Simulation summary

- cubic BIr6Ti2 (Fm-3m, #225), vanadium substitutional on titanium, 1 in 8: MACE-MPA-0 (machine-learned potential) ΔE_sub 1.55 eV